[OFR2] CaMg4NbO6 [C2/m] (remark: doubtful: it includes the strain energy of another functional's geometry): ΔH_mix relative to Mg5NbO6 (C2/m) and Ca5NbO6 (C2/m) = 5.104 meV/atom